Calculated properties

Formula  Space group  Theory  Electron DOS effective mass [m₀]  CB effective density of states at 300 K [per cm³]  Energy separation between the two lowest conduction bands [eV]  Hole effective mass [m₀]  Valence-band density-of-states effective mass [m₀]  Effective density of states in the valence band at 300 K [per cm³]
RbKAgBr3  P21/m  r²SCAN+rVV10  0.61  1.2e+19  1.74  3.8  6.7  4.3e+20